Compound & Symmetry & Case & Theory & Remark & Electrical resistivity due to phonon scattering at 373 K, current along a [micro-ohm cm] & b-axis phonon-limited resistivity at 373 K [micro-ohm cm] & Electron-phonon resistivity at 373 K along [001] [micro-ohm cm] & Directionally averaged electron-phonon resistivity at 373 K [micro-ohm cm] \\
\hline
Lu2Ni2In & Cmmm & with lattice parameters ordered a < b & RPBE + Boltzmann transport & the same calculation in r2SCAN missed its lab check & 14.4 & 40.9 & 17.0 & 19.6 \\